crystal  symmetry  case  method  remark  result  measured
orthorhombic intermetallic HfCu  Pmma  -  DFT-PBEsol  without LO-TO splitting  maximum zone-center phonon frequency (no LO-TO splitting) 178 cm⁻¹  -
Sc2Se2Te  Immm  at 1 GPa  PBEsol on HSE06 bands + SOC  -  directionally averaged electron mobility at 300 K 62.34 cm²/(V s); 300 K hole mobility μ_p, avg. over crystal directions 227.6 cm²/(V s)  -
In4Bi3Sb  P-43m  -  DFT-r2SCAN  metallic, and in good metals electrons carry most of the heat; the lattice part leaves out scattering by electrons, so may be too high  lattice thermal conductivity at 300 K, averaged over x, y and z 5.280 W m⁻¹ K⁻¹; mean κ_lat of the monoisotopic crystal at T = 300 K 5.283 W m⁻¹ K⁻¹  -
Ti4PdPt3Ge4  P-43m  -  PET-OMat-S (machine-learned potential)  -  bulk modulus K 151 GPa  -
hexagonal Zr2N2Te  P63/mmc  +1% biaxial strain in the (0001) plane  DFT-HSE06  -  lowest optical phonon frequency at Γ (imaginary shown as negative) 69.30 cm⁻¹  -
anti-ThCr2Si2-type Gd2BiO2  -  +1% uniaxial strain along [001], other dimensions held  DFT-PBEsol  without LO-TO splitting  maximum zone-center phonon frequency (no LO-TO splitting) 504 cm⁻¹  -
triclinic PtSe2I6  P-1  -  HSE06+D3(BJ)  doubtful  directional harmonic mean hole mass ⟨1/m_h*⟩⁻¹ 0.545 m_0  -
monoclinic Li2HgSiSSe3  Cm  -  DFT-PBEsol  doubtful  directional harmonic mean hole mass ⟨1/m_h*⟩⁻¹ 1.046 m_0  -
orthorhombic intermetallic TaW3Ni2  Fmm2  -  SevenNet-l3i5 (machine-learned potential)  -  lowest optical phonon frequency at Γ (imaginary shown as negative) 88.13 cm⁻¹  -
orthorhombic Ba2Zn4Bi3P (barium zinc bismuth phosphide)  C222  +1.5% biaxial strain in the (001) plane  DFT-PBEsol  -  volume 25.9 Å³ per atom  -
hexagonal intermetallic MgZrAg  P63/mmc  -  BLYP  -  volume 20.7 Å³ per atom  -
trigonal BeZnTe2 (beryllium zinc telluride)  P3m1  -  DFT-PBEsol  without LO-TO splitting  maximum zone-center phonon frequency (no LO-TO splitting) 465 cm⁻¹  -
orthorhombic intermetallic Ti2NbRhAl4  Pmmm  -  DFT-r2SCAN  -  volume 15.5 Å³ per atom  -
triclinic ordered Al0.5In1.5SSe2  P1  -  DFT-r2SCAN  -  volume 28.1 Å³ per atom  -
orthorhombic lithium tetrafluoroborate (LiBF4)  Cmcm  -  r2SCAN-L  doubtful: it includes the strain energy of another functional's geometry  ΔE_f -2.97 eV per atom  LiBF4 (P3121): formation enthalpy = -1838.4 kJ/mol (298 K)
hexagonal MgCuAs (magnesium copper arsenide)  P63/mmc  -  PET-OMAD-S (machine-learned potential)  without LO-TO splitting  maximum zone-center phonon frequency (no LO-TO splitting) 266 cm⁻¹  -